{"compound": "Ga2Ag2La", "space_group": "I4/mmm, #139", "method": "WC", "electronic DOS in a window of about ±0.2 eV centered on the Fermi energy [states/eV per atom]": 0.563}